First-principles data

Within HSE06, Fe_{La} in hexagonal La2O3 (spin magnetic moments of 6 and 5 μB in charge states +1 and 0, respectively) (remark: such values missed their lab check) is found to have an accepting-mode phonon energy ħΩ for charge state +1, along the +1/0 configuration coordinate of 22 meV, a reorganisation energy λ for q = 0, starting at the q = +1 equilibrium geometry of 1.15 eV, a SHR in charge state 0, from the geometry of charge state +1 of 39, an accepting-mode phonon energy ħΩ for charge state 0, along the +1/0 configuration coordinate of 25 meV and an emission linewidth at 0 K for electron capture by the +1 charge state of 0.47 eV.
Mg on B's site in BN (space group F-43m) (net spin 2 μB at charge +1 and 1 μB at charge 0) was studied in HISS (remark: such values missed their lab check), where its accepting-mode phonon energy ħΩ for charge state +1, along the +1/0 configuration coordinate equals 88 meV, its reorganisation energy λ for q = 0, starting at the q = +1 equilibrium geometry equals 0.61 eV, its SHR in charge state 0, from the geometry of charge state +1 equals 5.5 and its accepting-mode phonon energy ħΩ for charge state 0, along the +1/0 configuration coordinate equals 100 meV.
The (Sc_{Hf}–Va_{O}) defect complex in monoclinic HfO2 (space group P21/c) (at the O site with 3 Hf neighbors (average distance 2.08 Å), spin moment 1 μB in the +2 charge state and 0 μB in the +1 charge state) was studied in DD-r2SCAN (remark: such values missed their lab check), where its accepting-mode phonon energy ħΩ for charge state +2, along the +2/+1 configuration coordinate equals 29 meV, its reorganisation energy λ for q = +1, starting at the q = +2 equilibrium geometry equals 1.54 eV, its SHR in charge state +1, from the geometry of charge state +2 equals 42, its accepting-mode phonon energy ħΩ for charge state +1, along the +2/+1 configuration coordinate equals 32 meV and its emission linewidth at 0 K for electron capture by the +2 charge state equals 0.59 eV.
Within DD-r2SCAN, the (Be_{Ga}–Zn_{Ga}) defect complex in α-GaN (spin magnetic moments of 0 and 1 μB in charge states 0 and -1, respectively) (remark: one charge is never the lowest (negative U); one vibration describes it poorly; such values missed their lab check) is found to have an accepting-mode phonon energy ħΩ for charge state 0, along the 0/-1 configuration coordinate of 52 meV, a SHR in charge state -1, from the geometry of charge state 0 of 66 and an accepting-mode phonon energy ħΩ for charge state -1, along the 0/-1 configuration coordinate of 54 meV.
Within r²SCAN, Ge on Hf's site in HfSiO4 (space group I41/amd) (net spin 1 μB at charge +1 and 0 μB at charge 0) (remark: one charge would lose its carrier to a band; such values missed their lab check) is found to have an accepting-mode phonon energy ħΩ for charge state +1, along the +1/0 configuration coordinate of 25 meV, a reorganisation energy λ for q = 0, starting at the q = +1 equilibrium geometry of 0.66 eV, a SHR in charge state 0, from the geometry of charge state +1 of 14, an accepting-mode phonon energy ħΩ for charge state 0, along the +1/0 configuration coordinate of 31 meV and an emission linewidth at 0 K for electron capture by the +1 charge state of 0.48 eV.
Within r²SCAN, Tc_{Cd} in zincblende CdTe (space group F-43m) (spin magnetic moments of 4 and 5 μB in charge states +1 and 0, respectively) (remark: the spin is unsure; such values missed their lab check) is found to have an accepting-mode phonon energy ħΩ for charge state +1, along the +1/0 configuration coordinate of 6 meV, a reorganisation energy λ for q = 0, starting at the q = +1 equilibrium geometry of 0.27 eV, a SHR in charge state 0, from the geometry of charge state +1 of 33, an accepting-mode phonon energy ħΩ for charge state 0, along the +1/0 configuration coordinate of 7 meV and an emission linewidth at 0 K for electron capture by the +1 charge state of 0.12 eV.
Sc_{Zr} in monoclinic ZrO2 (total spin moment of 2 μB in the +1 charge state and 1 μB in the 0 charge state, with a metastable structure in the 0 charge state) was studied in HISS (remark: the same atoms are lower as another defect; such values missed their lab check), where its accepting-mode phonon energy ħΩ for charge state +1, along the +1/0 configuration coordinate equals 35 meV, its reorganisation energy λ for q = 0, starting at the q = +1 equilibrium geometry equals 1.42 eV, its SHR in charge state 0, from the geometry of charge state +1 equals 33, its accepting-mode phonon energy ħΩ for charge state 0, along the +1/0 configuration coordinate equals 38 meV and its emission linewidth at 0 K for electron capture by the +1 charge state equals 0.56 eV.
N_{S} in zincblende ZnS (spin magnetic moments of 1 and 0 μB in charge states 0 and -1, respectively) was studied in HISS (remark: one vibration describes it poorly; such values missed their lab check), where its accepting-mode phonon energy ħΩ for charge state 0, along the 0/-1 configuration coordinate equals 12 meV, its SHR in charge state -1, from the geometry of charge state 0 equals 53, its accepting-mode phonon energy ħΩ for charge state -1, along the 0/-1 configuration coordinate equals 39 meV and its emission linewidth at 0 K for electron capture by the 0 charge state equals 0.31 eV.
Within DD-r2SCAN, Br on O's site in bixbyite In2O3 (space group Ia-3) (net spin 1 μB at charge +2 and 0 μB at charge +1) (remark: such values missed their lab check) is found to have an accepting-mode phonon energy ħΩ for charge state +2, along the +2/+1 configuration coordinate of 18 meV, a reorganisation energy λ for q = +1, starting at the q = +2 equilibrium geometry of 1.36 eV, a SHR in charge state +1, from the geometry of charge state +2 of 55, an accepting-mode phonon energy ħΩ for charge state +1, along the +2/+1 configuration coordinate of 22 meV and an emission linewidth at 0 K for electron capture by the +2 charge state of 0.46 eV.
Within r²SCAN, the (P_{Si}–Va_{Ge}) defect complex in zincblende SiGe (space group F-43m) (ordered alloy, total magnetic moment 1 μB for q = 0 and 0 μB for q = -1) (remark: the same atoms are lower as another defect; such values missed their lab check) is found to have an accepting-mode phonon energy ħΩ for charge state 0, along the 0/-1 configuration coordinate of 12 meV, a reorganisation energy λ for q = -1, starting at the q = 0 equilibrium geometry of 0.34 eV, a SHR in charge state -1, from the geometry of charge state 0 of 21, an accepting-mode phonon energy ħΩ for charge state -1, along the 0/-1 configuration coordinate of 16 meV and an emission linewidth at 0 K for electron capture by the 0 charge state of 0.06 eV.
Within r²SCAN, a vanadium substitutional on titanium in anatase (TiO2) (spin magnetic moments of 1 and 0 μB in charge states +2 and +1, respectively) (remark: the same atoms are lower as another defect; one charge would lose its carrier to a band; such values missed their lab check) is found to have an accepting-mode phonon energy ħΩ for charge state +2, along the +2/+1 configuration coordinate of 34 meV, a reorganisation energy λ for q = +1, starting at the q = +2 equilibrium geometry of 1.11 eV, a SHR in charge state +1, from the geometry of charge state +2 of 22, an accepting-mode phonon energy ħΩ for charge state +1, along the +2/+1 configuration coordinate of 44 meV and an emission linewidth at 0 K for electron capture by the +2 charge state of 0.60 eV.
Va_{Sc} in bixbyite Sc2O3 (at the Sc site with 6 O neighbors (average distance 2.12 Å), spin moment 1 μB in the -2 charge state and 0 μB in the -3 charge state) was studied in r²SCAN (remark: one charge is never the lowest (negative U); such values missed their lab check), where its accepting-mode phonon energy ħΩ for charge state -2, along the -2/-3 configuration coordinate equals 40 meV, its reorganisation energy λ for q = -3, starting at the q = -2 equilibrium geometry equals 1.07 eV, its SHR in charge state -3, from the geometry of charge state -2 equals 18, its accepting-mode phonon energy ħΩ for charge state -3, along the -2/-3 configuration coordinate equals 52 meV and its emission linewidth at 0 K for electron capture by the -2 charge state equals 0.62 eV.
Y_{Zr} in HfZrO4 (hafnium zirconium oxide) (space group Pc) (spin magnetic moments of 1 and 0 μB in charge states 0 and -1, respectively) was studied in HSE06 (remark: the same atoms are lower as another defect; such values missed their lab check), where its accepting-mode phonon energy ħΩ for charge state 0, along the 0/-1 configuration coordinate equals 27 meV, its reorganisation energy λ for q = -1, starting at the q = 0 equilibrium geometry equals 1.33 eV, its SHR in charge state -1, from the geometry of charge state 0 equals 37, its accepting-mode phonon energy ħΩ for charge state -1, along the 0/-1 configuration coordinate equals 31 meV and its emission linewidth at 0 K for electron capture by the 0 charge state equals 0.58 eV.
The (B_{Si}–Fe_{i}) defect complex in c-Si (spin magnetic moments of 4 and 3 μB in charge states +1 and 0, respectively) was studied in r²SCAN (remark: one charge would lose its carrier to a band; such values missed their lab check), where its accepting-mode phonon energy ħΩ for charge state +1, along the +1/0 configuration coordinate equals 16 meV, its reorganisation energy λ for q = 0, starting at the q = +1 equilibrium geometry equals 0.05 eV, its SHR in charge state 0, from the geometry of charge state +1 equals 2.1 and its accepting-mode phonon energy ħΩ for charge state 0, along the +1/0 configuration coordinate equals 23 meV.
The (Va_{In}–H_{i}) defect complex in InGaZnO4 (indium gallium zinc oxide) (space group P2/m) (ordered cation arrangement, at the In site with 6 O nearest neighbours, mean distance 2.19 Å, net magnetization 1 μB in charge state -1 and 0 μB in charge state -2) was studied in r²SCAN (remark: such values missed their lab check), where its accepting-mode phonon energy ħΩ for charge state -1, along the -1/-2 configuration coordinate equals 23 meV, its reorganisation energy λ for q = -2, starting at the q = -1 equilibrium geometry equals 0.55 eV, its SHR in charge state -2, from the geometry of charge state -1 equals 13, its accepting-mode phonon energy ħΩ for charge state -2, along the -1/-2 configuration coordinate equals 32 meV and its emission linewidth at 0 K for electron capture by the -1 charge state equals 0.42 eV.
Within r²SCAN, the (Mg_{Ga}–Va_{Ga}) defect complex in β-Ga2O3 (space group C2/m) (4-fold O-coordinated Ga site (mean distance 1.84 Å) and 4-fold O-coordinated Ga site (mean distance 1.84 Å), total magnetic moment 1 μB for q = +1 and 2 μB for q = 0, metastable configuration for q = 0) (remark: the same atoms are lower as another defect; one charge is never the lowest (negative U); the pair isn't bound at some charges; such values missed their lab check) is found to have an accepting-mode phonon energy ħΩ for charge state +1, along the +1/0 configuration coordinate of 80 meV and an accepting-mode phonon energy ħΩ for charge state 0, along the +1/0 configuration coordinate of 31 meV.
Mg_{Ge} in α-quartz GeO2 (m = 4 μB (q = +2) and 3 μB (q = +1), metastable geometry for q = +2 and +1) was studied in r²SCAN (remark: the same atoms are lower as another defect; one charge would lose its carrier to a band; such values missed their lab check), where its accepting-mode phonon energy ħΩ for charge state +2, along the +2/+1 configuration coordinate equals 18 meV, its reorganisation energy λ for q = +1, starting at the q = +2 equilibrium geometry equals 0.65 eV, its SHR in charge state +1, from the geometry of charge state +2 equals 19, its accepting-mode phonon energy ħΩ for charge state +1, along the +2/+1 configuration coordinate equals 22 meV and its emission linewidth at 0 K for electron capture by the +2 charge state equals 0.42 eV.